Calculated properties

crystal; space group; system; method; remark; result
orthorhombic CaSe4TeZn4; Imm2; +4.5% [100]/[010] shear strain; DFT-PBEsol; doubtful; "average ε_∞ 7.096; long-wavelength refractive index n_∞ averaged over polarisation directions 2.664"
rhombohedral LiLuSSe; R-3m; -; DFT-r2SCAN; -; volume 21.3 Å³ per atom
monoclinic AsGaIn3P3; Cm; +2.4% isotropic strain within the (001) plane; DFT-PBEsol; -; lowest optical phonon frequency at Γ (imaginary shown as negative) 51.01 1/cm
orthorhombic Al6NbPt3Ta2; Cmmm; -; DFT-r2SCAN; -; "DOS near E_F (about ±0.4 eV) 0.424 states/eV per atom; maximum zone-centre vibrational frequency of the computational cell 345.4 1/cm"
TlBiTe2; R3m; -; DFT (LDA); -; ΔE_f -0.24 eV per atom
rhombohedral Cd2S5Te2Zn5; R3m; -; DFT-r2SCAN; -; "lattice parameter a 4.058 Å; unit-cell parameter c 69.82 Å; density 4.839 g/cc; ⟨d_NN⟩ 2.430 Å"
D022 NbPd3; I4/mmm; -; PET-OMat-S (machine-learned potential); -; lowest optical phonon frequency at Γ (imaginary shown as negative) 146.1 1/cm
tetragonal O4PtTi; I4_1md; -; DFT-r2SCAN; -; m_e* 0.96 m_e
hexagonal BaGeP; P-6m2; -; PBEsol+D3(BJ); -; volume 24.9 Å³ per atom
orthorhombic Al2As3Ga; C222_1; -; DFT-PBEsol; -; "polycrystalline longitudinal sound velocity 5.443 km s⁻¹; aggregate shear-wave velocity V_S 3.097 km s⁻¹; Debye temperature from elastic constants 361.5 K"
trigonal CdMg2Se6Zn3; P3m1; -; DFT-HSE06; -; ΔE_f -0.83 eV per atom
ScClIBr; C2; -; PET-MAD-S 1.6+D3(BJ) (machine-learned potential); -; "isotropic shear modulus μ (Hill approximation) 6.77 GPa; VRH Young's modulus 17.16 GPa; maximum zone-centre vibrational frequency of the computational cell 319.1 1/cm; ScClI2–ScClBr2 mixing energy (C2/m endmembers as reference) 3.657 meV per atom; ν_VRH 0.267"
orthorhombic CaY3; Pmm2; -; HISS; -; theoretical bandgap energy 0.00 eV
D019 Fe3Sn; P6_3/mmc; -2.4% isotropic strain within the (0001) plane; DFT-r2SCAN; -; lattice strain Δd/d_0 of the (0001) planes 1.334 %
triclinic Ag4S3SeSn2Te2; P1; -; DFT-PBEsol; -; "isotropic shear modulus μ (Hill approximation) 13.19 GPa; VRH Young's modulus 36.49 GPa; maximum zone-centre vibrational frequency of the computational cell 334.5 1/cm; Ag2SnSe2Te–Ag2SnS2Te mixing energy (Cmc21 endmembers as reference) -0.236 meV per atom; ν_VRH 0.383; polycrystalline longitudinal sound velocity 3.500 km s⁻¹"
trigonal O6Pd2Ti; P-31m; -; MACE-MPA-0 (machine-learned potential); -; "single-crystal elastic constant C44 109.0 GPa; ν_VRH 0.310; polycrystalline longitudinal sound velocity 7.029 km s⁻¹; aggregate shear-wave velocity V_S 3.685 km s⁻¹; Debye temperature from elastic constants 555.7 K"